First-principles data

| crystal | symmetry | method | remark | result |
|---|---|---|---|---|
| Au2 In3 Pt1 Sc2 Y1 | Amm2 | r2SCAN | - | states at the Fermi level per eV per atom of its element (Y 4d) 0.57; states at the Fermi level per eV per atom of its element (Sc 3d) 0.72; states at the Fermi level per eV per atom of its element (Pt 5d) 0.13; states at the Fermi level per eV per atom of its element (Au 5d) 0.057; states at the Fermi level per eV per atom of its element (In 5s) 0.021; states at the Fermi level per eV per atom of its element (In 5p) 0.34 |
| Ta2FeCo3 | R-3m | r2SCAN | - | energy of formation -0.10 eV/atom |
| As1 Ba1 S2 | P21/c | r2SCAN+rVV10 | - | distance to the next valence band 0.00 eV |
| NiCu2Al3 intermetallic | P4/mmm | r2SCAN | - | unscreened plasma energy of free electrons 6.45 eV; least unscreened plasma energy over polarisations 6.28 eV; lowest plasmon 16.83 eV; plasmonic quality −ε1/ε2 at 633 nm 0.27; sunlight absorbed by an opaque piece 34 %; daylight through a 10 nm film 16 % |
| ordered Hf0.5Ti0.5As | P63mc | r2SCAN | - | mean Bader basin volume (Hf) 14.0 Å³; mean Bader basin volume (Ti) 10.5 Å³; mean Bader basin volume (As) 24.8 Å³ |
| lead tin fluoride (Pb4SnF10) | R-3m | r2SCAN | - | electron density of states mass 2.3 m_e; effective density of conduction states at 300 K 8.7e+19 per cm³; distance to the next conduction band 0.16 eV; hole mass 3.6 m_e; hole density of states mass 5.4 m_e; effective density of valence states at 300 K 3.1e+20 per cm³ |
| CaMgPt2Al2 intermetallic | P-3m1 | r2SCAN | - | daylight through a 10 nm film 40 %; width of hyperbolic range 0.00 eV; mean interband ε2 from 800 to 2500 nm 24 |
| Dy1 Na2 O8 P1 W1 | Ibca | r2SCAN | - | field gradient Vzz (P) 1.40 ×10²¹ V/m²; field gradient's asymmetry (P) 0.13 |
| Ba2PtZn7 | P-4m2 | r2SCAN | - | nearest neighbours (Pt–Zn) 2.57 Å; nearest neighbours (Zn–Zn) 2.57 Å; nearest neighbours (Ba–Zn) 3.44 Å |
| yttrium indium oxide (Y3InO6) | R-3 | r2SCAN | - | bulk modulus 153 GPa |
| SrMg5Sn3 | Cmcm | r2SCAN | - | states at Fermi level with spin-orbit coupling 0.09 per eV per atom |
| CoNi3Cu2 intermetallic | P-3m1 | r2SCAN | metallic, and in good metals electrons carry most of the heat | bulk over shear modulus 2.39; longitudinal sound speed 5.75 km/s; transverse sound speed 2.98 km/s; mean sound speed 3.34 km/s; Debye temperature 448 K; minimum lattice thermal conductivity 1.3 W/(m K) |